Calculated properties

trigonal NiSrSO6 [P312, trigonal], (0001) in-plane biaxial strain of +0.5% by DFT-PBEsol => atomic volume 11 Å³ per atom